crystal, functional, remark, segregation energy relative to the most stable site in bulk Cu (negative = favourable) [eV]
Ni migration along the Σ5 (210)[001] symmetric tilt grain boundary in fcc Cu, PBEsol, the same calculation in r2SCAN missed its lab check, 0.01